Computed values

C2 Si7 Sn1 (Cm), neutral vacant silicon site (Va_Si) (site 2 of 7), relative to the pure elements, supercell of 30 atoms / HSE06 (remark: doubtful: it includes the strain energy of another functional's geometry) / formation enthalpy: 2.6 eV